DFT results

Q: What does transition-state theory on rev-vdW-DF2//r2SCAN+rVV10 give for the reaction [C5H8O2]H* + RuO4 → [C5H8O2]ORuO2(OH)* at a full inhibitor layer of pivalic acid (bound by tBuCOOH + NH2* → C5H9O2* + NH3; 3.4 per nm²) on amorphous Si3N4 with 4.3 NH2 and 4.3 NH per nm² (1.16 nm² cell, gas at 10 Pa) (remark: not checked against measurements; an unconfirmed saddle; its edge-sharing tetrahedra may be unusually reactive; its electronic state is in doubt; one patch of a glass that a learned potential made; the slab has a lower form; with estimated vibrations)?
A: The Arrhenius Ea of the reaction from the adsorbed state at 250 °C is 1.14 eV and the log10 of the rate constant from the adsorbed state in s⁻¹ at 250 °C is 1.1.

Q: What does r2SCAN on r2SCAN+rVV10 geometries give for an N atom (in C9H24HfN3; bonded to 2 C and Hf; accepting an H bond from N) of the adsorbed product of the step N-H* + Hf(NEtMe)4 → N-Hf(NEtMe)3* + HNEtMe on NH2-terminated α-cristobalite SiO2(101) (4.9 NH2/nm²) (coverage 0.61 per nm²) (remark: one of several forms of this termination; the surface is metastable, as it has a lower form; the product may have lower forms)?
A: The Bader atomic charge q(N) in the electronic ground state is -1.31 e, the Q_Bader of N (final state, incl. core-hole charge) is -1.20 e and the screening electrons gained by the adsorbate with the core hole (Bader count, which overstates charge transfer) is 0.13.

Q: What does spin-polarized r2SCAN+rVV10 on geometries relaxed without spin give for a tetragonal PbTiO3(001) thin film (space group P4mm) with vanadium (001) top and bottom electrodes shorted together (16 cation planes thick, ending in TiO2 below and PbO above, bcc V strained to fit the film, abrupt single-domain model, polarized away from the top interface) (remark: the same calculation in HSE06 missed its lab check; the electrode is strained by up to 7.9%; sensitive to the k-mesh; carriers spilled into the film in r2SCAN+rVV10, so barriers and fields reflect a pinned band edge, not the interface)?
A: The n-type SBH (polarization away from the interface) is -0.03 eV, the electron barrier Φe at the interface with positive bound polarization charge is -0.24 eV, the φBp at the interface where P points from the electrode into the film is 2.03 eV and the p-type Schottky barrier with polarisation pointing towards the interface is 2.24 eV.

Task: estimate the B2GP-PLYP-D3(BJ)//ωB97X-D3(BJ) result for the gas-phase dissociative electron attachment e⁻ + Si(NMe2)3(OMe) → Si(NMe2)3⁻ + OCH3 (remark: not checked against measurements).
Answer: thermochemical threshold at 0 K 4.25 eV